Computed values

| Crystal | Space group | Functional | Result |
|---|---|---|---|
| Ti3Ta3Sn2 | R32 | r²SCAN | dNN(Ti–Ta) 2.63 Å; dNN(Ti–Sn) 2.91 Å |
| Cd2PaPuO8 | Cmmm | r²SCAN | dNN(Pu–O) 1.90 Å; dNN(Pa–O) 2.01 Å; dNN(Cd–O) 2.26 Å |
| SrLa4Te6 | Cmcm | r²SCAN+rVV10 | dNN(La–Te) 3.14 Å; dNN(Sr–Te) 3.28 Å |
| Ti2Nb4C3S3 | C2/c | r²SCAN | dNN(Ti–C) 2.15 Å; dNN(Nb–C) 2.19 Å; dNN(Ti–S) 2.56 Å |